DFT results

DFT-PBE gives orthorhombic Au2AgSn (Amm2) (uniaxially strained by +4.5% along [001]) a near-Fermi-level density of states (DOS, window half-width ≈ 0.2 eV) of 0.278 states/eV per atom. MACE-MPA-0 (machine-learned potential) gives rhombohedral Sc2YAlO6 (R3) a V/N of 11.8 Å³/atom. DFT-PBE gives LaYScAlO6 (R3) (+2.4% biaxial strain in the (10-10) plane) a total energy per atom referenced to zero strain of 10.80 meV per atom and a direction-averaged in-plane stress σ_ip (positive for tension) of 5.942 GPa. AM05 gives L12 Cu3Ag (+1% equibiaxial strain in (001)) a lowest zone-center optical phonon frequency (negative if imaginary) of 123.8 cm-1.